Calculated properties

We ran DFT-PBEsol on Au on In's site in bixbyite In2O3 (Ia-3) (S6-symmetric In site, neutral) and found that its smallest eigenvalue of the on-site force-constant matrix of Au is 11.9 eV/Å², its on-site IFC of Au (intermediate axis) is 30.8 eV/Å² and its on-site force constant of Au along the stiffest direction is 34.3 eV/Å².